DFT results

| crystal | space group | functional | E_form [eV per atom] |
|---|---|---|---|
| CuBS2 | I-42d | PBE | -0.35 |